First-principles data

At the optB88-vdW//rev-vdW-DF2 level, MoCl4(ads) → MoCl3(ads) + Cl(ads) on Mo(110) at a NH precoverage of 10.7 nm⁻² (A = 1.12 nm²) (remark: the same calculation in rev-vdW-DF2 missed its lab check on clean surfaces' barriers) shows an energy of the transition state relative to the gas-phase reactant of -3.04 eV and an energy of the transition state less that on the clean surface, both relative to the gas of 2.44 eV.

At the RPBE//rev-vdW-DF2 level, ligand loss on Ru(10-11) (Ru(acac)3* → Ru(acac)2* + acac*) (acac: acetylacetonate) shows an energy of the transition state relative to the gas-phase reactant of -0.48 eV.